Calculated properties

Within r2SCAN+rVV10, Sr2LaSbS2 (P-3m1, trigonal) is found to have a bulk modulus B0 of 44 GPa. Within r2SCAN+rVV10, Y2O2(SO4) (C2/c, monoclinic) is found to have a bulk modulus B0 of 137 GPa. Li2PtAl2 (R-3m) was studied in DFT (PBEsol), where its bulk modulus B0 equals 87 GPa. Li7Hf14N18 (C2/m, monoclinic) was studied in DFT (r2SCAN), where its bulk modulus B0 equals 203 GPa.